| compound | system | theory | remark | result |
|---|---|---|---|---|
| gaseous WO2I2⁻ | doublet, anion of: diiododioxotungsten | ωB97X-D3(BJ) | - | ZPE 0.197 eV; lowest harmonic vibrational frequency 60 cm-1; harmonic wavenumber of the highest-frequency mode 1020 cm-1 |
| Al segregated to the coincidence interface between Mo(001) and TiN(001) | 0.79 nm² of interface per solute atom, surface cell ratio 8:9, relative rotation 45°, residual TiN strain -0.7% / -0.7% | RPBE | the same calculation in r2SCAN missed its lab check; an idealized interface, with no sites tried inside the TiN | Rice-Wang change in work of separation per solute atom, solute on the Mo fracture surface (negative if embrittling) -0.09 eV |
| Ru(0001) slab with a CH₂CHCH₂ adsorbate layer | periodic surface cell of 1.02 square nanometres | rev-vdW-DF2 | - | eΦ at an adsorbate coverage of 6.9 per nm² 4.12 eV; mean net charge per adsorbate from Bader analysis, coverage 6.9 per nm² -0.32 e |
| cyclo[C(CH₂)CHCHCHCHCH]* → cyclo[C(CH)CHCHCHCHCH]* + H* on Mo(110) | - | RPBE//rev-vdW-DF2 | - | forward activation barrier from the adsorbed reactant 0.88 eV |
| Cl-terminated Si(100)-(2×1), one Cl per dimer atom | etch step (*Ge)SiCl3 + Cl(g) → *Ge• + SiCl4(g) (Cl• breaking the last Si-Ge back bond, from the Si side; once the site has reacted with 2 Cl2; Ge in place of two of the site's Si neighbours), in-plane supercell area: 1.18 nm2 | r²SCAN+rVV10 | includes the strain of a crowded layer | ZPE(TS) − ZPE(adsorbed state) -0.01 eV |
| gaseous Rh(OMe)2 | name: dimethoxorhodium | ωB97M-V//ωB97X-D3(BJ) | - | ground state multiplicity M 2 |
| Cu₂O(100) (native Cu oxide model, 5.6 bridging OH/nm²) vs. a-SiO₂ (4.1 OH/nm²) | initial uptake of bis(2,4-dimethylpentadienyl)ruthenium with no inhibitor, partial pressure of the precursor: 10 Pa | transition-state theory on HSE06-D3(BJ)//r²SCAN+rVV10 (no better than guessing on published processes) | r2SCAN+rVV10 missed its lab check on sticking probabilities; first steps on ideal surfaces, not a film's selectivity; one patch of a glass that a learned potential made; the slab has a lower form; this approach missed its lab check on selectivity; uptake on SiO2 is rough; uptake on oxidised Cu may be too low | log₁₀ of the uptake-rate ratio of oxidized Cu to SiO₂ at 250 °C 1.5; log₁₀ of the uptake-rate ratio of oxidized Cu to SiO₂ at 350 °C 1.4 |
| the reaction CH3N(C)CH2* → CH3N(C)CH* + H* on Rh(111) | - | harmonic transition-state theory on optB88-vdW//rev-vdW-DF2 | the same calculation in rev-vdW-DF2 missed its lab check on barriers | base-10 logarithm of the forward reaction rate constant in s⁻¹ at 200 °C 6.0; base-10 logarithm of the forward reaction rate constant in s⁻¹ at 300 °C 7.4; base-10 logarithm of the forward reaction rate constant in s⁻¹ at 400 °C 8.4; log10 kb (s⁻¹ per site, unit coverages) at 300 °C 7.3 |